## SrB$_{2}$C$_{2}$, slab cut parallel to the (100) plane, film thickness ca. 8 Å, Miller indices {110} referred to the underlying tetragonal lattice
DFT-LDA results
valence band maximum below the vacuum level: 4.47 eV

## (101)-oriented Rb$_{2}$TeO$_{2}$F$_{4}$ surface (space group I4/m, no. 87), 10.2 Å thick layer
DFT (PBEsol) results
valence band maximum below the vacuum level: 6.45 eV

## (110)-oriented zinc orthostannate surface (space group Cmmm, no. 65), 14.4 Å thick layer
DFT (r2SCAN) results
valence band maximum below the vacuum level: 6.62 eV
experiment: Zn2SnO4 (Fd-3m): ionisation energy 7.94 eV

## (110)-oriented AgCs$_{5}$Br$_{4}$ surface (space group I4/mmm, no. 139), 10.8 Å thick layer
hybrid DFT (HSE06) results
valence band maximum below the vacuum level: 3.68 eV

## (010)-oriented ordered Ga$_{0.5}$Al$_{0.5}$P$_{0.25}$Sb$_{0.75}$ surface (space group Cm, no. 8), 4.2 Å thick layer
DFT (PBEsol) results
valence band maximum below the vacuum level: 5.14 eV

## (010)-oriented SnPbCa$_{2}$O$_{6}$ surface (space group P2$_{1}$/c, no. 14), 11.6 Å thick layer
DFT (r2SCAN) results
valence band maximum below the vacuum level: 6.43 eV

## (100)-oriented rubidium hydrogen sulfide surface (space group Cmcm, no. 63), 12.2 Å thick layer
MS1 results
valence band maximum below the vacuum level: 4.46 eV

## (100)-oriented SnAg$_{2}$CaS$_{4}$ surface (space group I-42m, no. 121), 6.1 Å thick layer
r2SCAN+D3(BJ)-ATM results
valence band maximum below the vacuum level: 5.72 eV